Computed values

## CaBi2Ta2O9 in Cmc21
G0W0 from r²SCAN, with spin-orbit coupling where it matters, averaged at 300 K, over all directions results
average hole effective mass (G0W0): 4.73 m₀

## Rb3NaTe2 in Ibam
G0W0 from r²SCAN, with spin-orbit coupling where it matters, averaged at 300 K, over all directions results
average hole effective mass (G0W0): 9.473 m₀